Simulation summary

According to r2SCAN, MgSn2O5 (space group Cmcm) has a modulus of rigidity (G) of 66.8 GPa, a tensile modulus of 175 GPa, a Poisson's ratio (μ) of 0.31, a density ρ of 5.46 g/cm3, a bulk modulus B of 152 GPa and a universal elastic anisotropy (AU) of 0.56. According to r2SCAN, Cu5AuGa2 (space group I4/mmm) has a formation energy from the elements of -0.07 eV atom⁻¹. According to r2SCAN, V4Mn3Co (space group Pmmm) has a V 3d projected DOS at the Fermi level (states/eV per V atom) of 0.53, a Mn 3d projected DOS at the Fermi level (states/eV per Mn atom) of 0.38 and a Co 3d projected DOS at the Fermi level (states/eV per Co atom) of 0.27. According to r2SCAN, NaBa2Cu3O6 (space group Fmmm) has a NN Cu–O separation of 1.84 Å, a NN Na–O separation of 2.39 Å and a NN Ba–O separation of 2.74 Å. According to r2SCAN, Ca2NiZn7 (space group P-4m2) has an average partial charge on calcium by Bader partitioning of 1.39 e, an average partial charge on nickel by Bader partitioning of -0.46 e and an average partial charge on zinc by Bader partitioning of -0.33 e. At the r2SCAN level, Sr6Os2ON6 (space group R-3) shows a volume per atom of 18.4 Å3/atom. At the r2SCAN+rVV10 level, magnesium indium sulfide (space group I-42m) shows an average electron effective mass of 0.24 m_e. At the r2SCAN+rVV10 level, K3LiHf2Te6 (space group C2/m) shows a formation energy from the elements of -1.16 eV atom⁻¹. According to r2SCAN, Sc3Ru2Si4 (space group C2/m) has a Vzz(Ru) of 5.07 ×10²¹ V/m², an asymmetry parameter of the electric field gradient at Ru of 0.32, a size of the Ru NMR quadrupolar coupling CQ of 56.4 MHz and a highest-frequency Ru NQR line of 16.6 MHz. According to HSE06, CoGaF5 (space group C2/c) has a maximum absolute local magnetic moment on Co (atomic-sphere integration) of 2.62 μ_B. At the r2SCAN+U+rVV10 level, cesium chromium triiodide (space group Pbcn) shows a computed minimum direct band gap of 1.04 eV and a computed fundamental gap including spin–orbit effects of 0.94 eV. According to r2SCAN+rVV10, the Mössbauer hyperfine parameters of 121Sb in SbTeCl (space group P3m1) has a chemical isomer shift of antimony with respect to InSb of -7.62 mm/s, a quadrupolar coupling constant at the Sb nucleus of 0.93 mm/s, a Vzz(Sb) of -2.13 ×10²¹ V/m² and an asymmetry parameter of the electric field gradient at Sb of 0.00. According to r2SCAN, EuHP4O12 (space group P-1) has a mean Eu Bader volume of 15.2 Å^3, a mean H Bader volume of 1.4 Å^3, a mean P Bader volume of 2.8 Å^3 and a mean O Bader volume of 16.5 Å^3. At the r2SCAN level, SrWON2 (space group Pca21) shows a Vzz(Sr) of -2.82 ×10²¹ V/m², an asymmetry parameter of the electric field gradient at Sr of 0.40, a size of the Sr NMR quadrupolar coupling CQ of 20.8 MHz, a highest-frequency Sr NQR line of 3.43 MHz, a Vzz(W) of 14.1 ×10²¹ V/m² and an asymmetry parameter of the electric field gradient at W of 0.48. In the lab, Dy2O2S (P-3m1) shows a density of 7.88 g/cm³ (X-ray). At the r2SCAN level, dysprosium oxysulfide (space group P-3m1) (remark: 4f levels left out) shows an energy above the convex hull of 0.0 meV/atom and a density ρ of 7.91 g/cm3. According to r2SCAN, Sr4IrGa3 (space group Pmm2) has a Drude plasma energy ħΩ_p of 2.55 eV, a r.m.s. Fermi speed of 3.52 ×10⁵ m/s, a ρ0 × λ of 28.1 ×10⁻¹⁶ Ω m², a lowest plasma frequency ωp of 2.04 eV, an ωp,max of 3.01 eV and a ρλ product along the best axis of 21.8 ×10⁻¹⁶ Ω m².